DFT results

formula	symmetry	method	remark	enthalpy of formation [eV per atom]	measured
GaAl6N4As3	R3m	PET-MAD-S 1.6 (machine-learned potential)	-	-0.63	-
rhombohedral Sn2Pb2SSeTe2	R3m	r2SCAN	doubtful: it includes the strain energy of another functional's geometry	-0.44	-
Ca2MnO3	Immm	r2SCAN	doubtful: it includes the strain energy of another functional's geometry	-2.78	-
Mg6TiS8	Fm-3m	SevenNet-l3i5 (machine-learned potential)	-	-1.38	-
trigonal BaIrPtO6	P312	HSE06	doubtful: it includes the strain energy of another functional's geometry	-1.14	-
tetragonal V7InN2	P4/mmm	MACE-MPA-0 (machine-learned potential)	-	-0.53	-
triclinic C4H5BrIN3	P-1	r2SCAN+D3(BJ)	-	-0.17	-
orthorhombic CuNbMo14	Cmmm	MACE-MPA-0 (machine-learned potential)	-	0.05	-
tetragonal Ca4SbAsBr2	I-4m2	PET-OMat-S (machine-learned potential)	-	-1.52	-
rhombohedral NbNi4	R-3m	HSE06	doubtful: the cell isn't fully relaxed	0.09	-
rhombohedral Zr2Nb3Cr	R-3m	LDA	doubtful: it includes the strain energy of another functional's geometry	0.09	-
tetragonal MgZnCu2N	P4/mmm	LDA	doubtful: it includes the strain energy of another functional's geometry	0.25	-
tetragonal WAs2	I4/mcm	LDA	doubtful: it includes the strain energy of another functional's geometry	0.09	-
tetragonal NbRh6Ga	P4/mmm	PET-OMat-S (machine-learned potential)	-	-0.41	-
tetragonal CsKNa2Hg4P4	I4mm	PET-OMAD-S (machine-learned potential)	-	-0.14	-
rhombohedral Pt3Se2	R32	PBEsol	-	-0.09	-
tetragonal Cu4SnSb	P4mm	r2SCAN	-	0.03	-
orthorhombic Mn5Zn	Cmmm	PBEsol	-	0.05	-
Zr5Ni4Al	P4/m	PBEsol	-	-0.49	-
TaNi4Al3	P4/mmm	PET-OMat-S (machine-learned potential)	-	-0.54	-
BaRhO3	P63/mmc	MS-B86bl	doubtful: it includes the strain energy of another functional's geometry	-1.59	-
monoclinic Mo2PtSe6	C2/m	rev-vdW-DF2	-	-0.47	-
tetragonal Hf2CrIr2CuGa2	P-4m2	r2SCAN	doubtful: it includes the strain energy of another functional's geometry	-0.60	-
HfTiAsSb	P63mc	r2SCAN	-	-0.74	-
stibnite Sb2S3	Pnma	r2SCAN+D3(BJ)	doubtful: it includes the strain energy of another functional's geometry	-0.37	formation enthalpy -36 kcal/mol (298 K)
cubic TaGe	P213	MACE-MPA-0 (machine-learned potential)	-	-0.30	-
Sr2PdAg	P4/mmm	PBEsol	-	-0.36	-
cubic CO2	Fm-3m	PBEsol	doubtful: it includes the strain energy of another functional's geometry	2.17	-
Li3AgH4Se4	P2	r2SCAN	-	-0.57	-
tetragonal Fe4MnRuPt4Ni2	P4mm	PBEsol	-	-0.07	-
La3CuZrS7	P63	PET-OMat-S (machine-learned potential)	-	-1.80	-
cubic YReNi4	F-43m	r2SCAN+rVV10	doubtful: it includes the strain energy of another functional's geometry	0.00	-